First-principles data

hexagonal Ti$_3$AgS$_3$(0001) surface (P6$_3$/mmc) (t$_{film}$ = 4.5 Å) was studied in LDA, where its E$_{vac}$ − E$_F$ equals 4.23 eV.
zincblende SiGe(110) surface (15.9-Å-thick slab passivated with hydrogen) was studied in HSE06@PBE, where its computed bandgap equals 1.50 eV. Experimentally, Si0.5Ge0.5 (alloy, amorphous) has an optical gap of 1.45 eV (film, hydrogenated a-Si,Ge:H, about 50 at.% Ge, glow discharge, Tauc plot).
Zn substituting for Ga (site 2 of 4) in Ga6P5N (Cm) (1 in 18) was studied in PBEsol, where its lattice parameter a equals 6.424 Å, its b lattice parameter equals 11.11 Å, its lattice constant c equals 6.549 Å, its mean dopant–nearest-neighbour distance equals 2.112 Å and its lattice volume change on a per-atom basis equals -0.327 %.
trigonal BiSbTe$_2$ (P3m1) was studied in HSE06@PBE (remark: doubtful: the step to a band edge, which was taken from another method's bands, may not hold here), where its computed HOMO-LUMO gap equals 0.110 eV.